Calculated properties

Q: What does LAK on r²SCAN geometries give for an O atom (bonded to 2 In and 2 Zn; 3.70 Å from the defect) at an O vacancy holding one H (charge -1; as H on metal; the missing O was bonded to 1 In and 3 Zn; nearest metals Zn at 1.9 Å, Zn at 2.1 Å, Zn at 2.1 Å, In at 2.2 Å and Zn at 3.1 Å) in a-In-Zn-O (cation ratio In:Zn = 1:3) (remark: such values missed their lab check; a learned potential made the glass; it may ionize in a larger cell; metals trap two of the electrons, and in HSE06 such forms are almost never as stable as charge +1)?
A: The C_Q(¹⁷O) is 2.54 MHz.

Q: What does HSE06 on r²SCAN geometries give for an O atom (bonded to 1 In and 2 Ga at 1.84 to 2.13 Å) in amorphous In-Ga-Zn-O (In:Ga:Zn = 3:1:1) (melt-quench model no. 6, without defects) (remark: such values missed their lab check; a learned potential made the glass)?
A: The C_Q(¹⁷O) is 5.77 MHz.